First-principles data

aqueous GeH2(OH)-SiH3 + F⁻ reaction (Ge–Si cleavage, SiGe cluster model), associative attack at 1 molar etchant, with 3 more water molecules included explicitly / ωB97M-V/SMD//B3LYP-D4 (remark: this method missed its lab check; no saddle was found, so a constrained structure stands in for it) / electronic energy of the first saddle point (Ge–F bond formation) measured from the separated reactants: 0.1 kJ/mol / ΔE_elec of the Ge–Si bond-breaking transition state TS2 vs. separated reactants: 78.6 kJ/mol / electronic energy at the third saddle point (forming Ge···O bond) with the separated reactants taken as zero: 74.0 kJ/mol
aqueous-phase scission of the scandium–oxygen bond in Sc(OH)F(H2O)-OSc(OH)2(H2O) (a molecular model for Sc2O3) by HCl, extra explicit H2O: 3, etchant: 1 mol/L, preassociated, pathway: metal binds incoming ligand first / ωB97M-V/SMD//B3LYP-D4 (remark: this method missed its lab check; the vibrations don't confirm a saddle; includes the metal's uptake of water; the metal may hold too few waters; forms with a further bridge, which can be much lower, were left out) / electronic energy of the first saddle point (Sc–Cl bond formation) measured from the separated reactants: -160.7 kJ/mol
Si–O bond cleavage in SiF3-OSiH3 (SiO2 cluster model) by OH⁻ and N(CH3)4⁺ in aqueous solution, associative route in 1 M pre-associated etchant with 3 extra explicit solvent waters / ωB97M-V/SMD//B3LYP-D4 (remark: this method missed its lab check; no saddle was found, so a constrained structure stands in for it) / TS1 electronic energy relative to infinitely separated reactants (Si-O bond forming, H transferring): -25.0 kJ/mol
the aqueous cleavage of the Ge-H bond of Ge(SiH3)2(OH)-H (a cluster model of SiGe) by F⁻, 3 further explicit waters, etchant at 1 mol/L, associative path / ωB97M-V/SMD//B3LYP-D4 (remark: this method missed its lab check; no saddle was found, so a constrained structure stands in for it) / electronic energy of the first saddle point (Ge–F bond formation) measured from the separated reactants: -3.9 kJ/mol
HO2⁻-induced Si–O scission in SiF3-OSiH3 (a cluster mimicking SiO2) in aqueous medium via a pathway that preserves the reagent's O–O bond, associative attack at 1 molar etchant, with 3 more water molecules included explicitly / ωB97M-V/SMD//B3LYP-D4 (remark: this method missed its lab check; no saddle was found, so a constrained structure stands in for it) / electronic energy of the first saddle point (Si–O bond formation) measured from the separated reactants: -26.7 kJ/mol
reaction of the HF2⁻ ion with GeH(SiH3)F-H (a cluster model of SiGe) in water that breaks the Ge-H bond, associative attack at 1 molar etchant, with 3 more water molecules included explicitly / ωB97M-V/SMD//B3LYP-D4 (remark: this method missed its lab check; no saddle was found, so a constrained structure stands in for it) / electronic energy of the first saddle point (Ge–F bond formation) measured from the separated reactants: -19.1 kJ/mol
reaction of aqueous OH⁻ with Si(SiH3)3-F (a cluster model of Si after halogen etching) that breaks the Si-F bond, associative attack at 1 molar etchant, with 2 more water molecules included explicitly / ωB97M-V/SMD//B3LYP-D4 (remark: this method missed its lab check; no saddle was found, so a constrained structure stands in for it) / TS1 electronic energy relative to infinitely separated reactants (Si-O bond forming, H transferring): -23.2 kJ/mol
aqueous-phase scission of the germanium–silicon bond in Ge(SiH3)(OH)2-SiH3 (a molecular model for SiGe) by H3PO4, microsolvated by 3 additional H2O, c(etchant) = 1 mol/L, direct path without an adduct / ωB97M-V/SMD//B3LYP-D4 (remark: this method missed its lab check; no saddle was found, so a constrained structure stands in for it) / electronic energy of the first transition state relative to the separated reactants (Ge-O forms, Ge-Si breaks and H transfer): 92.7 kJ/mol
the aqueous oxidation of the Si-H bond of Si(NH2)3-H (a cluster model of hydrogen-rich nitride or polysilazane) by peracetic acid, 3 further explicit waters, etchant at 1 mol/L, multistep oxidation / ωB97M-V/SMD//B3LYP-D4 (remark: this method missed its lab check; the vibrations don't confirm a saddle) / electronic energy of the first saddle point (Si–O bond formation) measured from the separated reactants: -34.7 kJ/mol
aqueous SiH2(SiH3)–Cl + H3O⁺ acid hydrolysis reaction (Si–Cl cleavage, cluster model of Si following a halogen etch), associative attack at 1 molar etchant, with 3 more water molecules included explicitly / ωB97M-V/SMD//B3LYP-D4 (remark: this method missed its lab check; no saddle was found, so a constrained structure stands in for it; probably too high, as the hydronium must stay beside the bond) / electronic energy of the first saddle point (Si–O bond formation) measured from the separated reactants: -2.3 kJ/mol
H2O2-mediated Hf–O bond scission in the HfO2 model cluster Hf(OH)2F-OHf(OH)3 in water without cleavage of the etchant's O–O bond, 3 extra explicit H2O, [etchant] = 1 M, incoming ligand coordinates to the metal first / ωB97M-V/SMD//B3LYP-D4 (remark: this method missed its lab check; no saddle was found, so a constrained structure stands in for it; includes the metal's uptake of water; the metal may hold too few waters; forms with a further bridge, which can be much lower, were left out) / electronic energy of the first saddle point (Hf–O bond formation) measured from the separated reactants: -124.3 kJ/mol
OH⁻-induced splitting of GeF3-SiH3 (SiGe model cluster) at its Ge–Si bond under aqueous conditions, associative attack at 1 molar etchant, with 3 more water molecules included explicitly / ωB97M-V/SMD//B3LYP-D4 (remark: this method missed its lab check; no saddle was found, so a constrained structure stands in for it) / TS1 electronic energy relative to infinitely separated reactants (Ge-O bond forming, H transferring): -28.7 kJ/mol